Simulation summary

At the DD-r²SCANH level, CsAuH$_{3}$ (I4/mmm, tetragonal) shows a calculated widest gap in the density of states around E$_{F}$ of 4.532 eV and a calculated gap between the highest occupied and lowest unoccupied levels of 4.532 eV. According to r2SCAN meta-GGA, a neutral Te interstitial in Cd$_{3}$ZnSTe$_{3}$ (R3m, rhombohedral) (cell size N$_{atoms}$ = 32) has a calculated widest gap in the density of states around E$_{F}$ of 1.018 eV and a calculated gap between the highest occupied and lowest unoccupied levels of 1.018 eV.